Computed values

When the band of the bend of CH bonded to two C and Pt (mixed with the C-C stretch of CH bonded to two C and Pt; rock of CH3 bonded to C; the 4th highest in wavenumber of 7 such; one mode per cell) at the reacting site after the step Pt(MeCp)Me3 → Pt(MeCp)Me2* + Me* on Ru(0001), with a quarter layer of O in hcp hollows (2×2) (computational cell 1.0 nm² in area) is calculated with rev-vdW-DF2 (remark: not checked against measurements; the product may have lower forms), the infrared intensity per cell for polarization perpendicular to the surface is 0.6 km/mol. We ran GGA-PBEsol on the band of the rock of GeH3 bonded to Ge (2 modes per cell) at the reacting site after the step Ge2H6(g) → Ge2H5* + H* (at the two atoms of one dimer (bare Si and bare Ge)) on otherwise H-covered Si(001)-2×1 (2.4 nm² cell) (remark: not checked against measurements; the product may have lower forms; rough, from few k-points) and found that its in-plane infrared intensity Ix + Iy per cell is 31 km/mol. We ran rev-vdW-DF2 on the band of the symmetric Ti-F stretch of F bonded to two Ti (mixed with the motion of the slab's own bonds; 6 modes per cell) on fluorinated rutile TiO2(110), with 5.2 terminal F and 5.2 bridging F per nm² (computational cell 1.1 nm² in area) (remark: not checked against measurements; one of several forms of this termination; less sure, as it couples to atoms that were held) and found that its infrared intensity per cell for polarization perpendicular to the surface is 61 km/mol. We ran r2SCAN+rVV10 on the band of the Al-O stretch of OH bonded to two Al (mixed with the bend of OH bonded to two Al; one mode per cell) at the reacting site after the step O-H* + SiPh(OMe)3 → O-SiPh(OMe)2* + MeOH on surface-hydroxylated α-Al2O3(0001) with bridge-bonded OH at an areal density of 15.3 nm⁻² (computational cell 1.4 nm² in area) (remark: not checked against measurements; the product may have lower forms; less sure, as it couples to atoms that were held) and found that its infrared intensity per cell for polarization perpendicular to the surface is 11 km/mol. When the band of the antisymmetric C-H stretch of CH3 bonded to N (the higher in wavenumber of 2 such; one mode per cell) at the reacting site before the step N-Hf(NH2)(NEtMe)2* + NH3 → N-Hf(NH2)2(NEtMe)* + HNEtMe (earlier: Hf(NEtMe)4 binds at N-H and loses NEtMe as HNEtMe, then NH3 replaces the grafted group's NEtMe with NH2, releasing HNEtMe) on β-Si3N4(0001) with 6.0 NH2 and 6.0 NH per nm² (1.5 nm² cell) is calculated with rev-vdW-DF2 (remark: not checked against measurements), the infrared intensity per cell for polarization perpendicular to the surface is 0.1 km/mol. We ran GGA-PBEsol on the band of the Si-O stretch of OH bonded to Si (mixed with the motion of the slab's own bonds; 3 modes per cell) at the reacting site before the step O-HfBr3* + H2O → O-HfBr2(OH)* + HBr (earlier: HfBr4 binds at O-H and loses Br as HBr) on low-cristobalite SiO2(101) (single-silanol coverage: 4.9 nm⁻²) (computational cell 1.6 nm² in area) (remark: not checked against measurements; rough, from few k-points) and found that its in-plane infrared intensity Ix + Iy per cell is 260 km/mol. We ran GGA-PBEsol on the band of the torsion of OH bonded to Ga (mixed with the Ga-O stretch of OH bonded to Ga; the highest in wavenumber of 4 such; one mode per cell) on (3 OH + H2O)/GaN(0001) with one adsorbate atop every surface Ga (computational cell 1.0 nm² in area) (remark: not checked against measurements; the slab has an unscreened polarization field; another conformer than in r2SCAN+rVV10) and found that its infrared intensity per cell for polarization perpendicular to the surface is 0.0 km/mol. When the band of the symmetric Mo-O stretch of O bonded to Ga and Mo (mixed with the Ga-O stretch of O bonded to Ga and Mo; one mode per cell) at the reacting site after the step MoO2Cl2 → MoO2Cl* + Cl* on Ga2O3(010) (β phase, clean surface) (computational cell 1.4 nm² in area) is calculated with r2SCAN+rVV10 (remark: not checked against measurements; other bonds also changed, which the equation doesn't show; the product may have lower forms), the infrared intensity per cell for polarization perpendicular to the surface is 51 km/mol.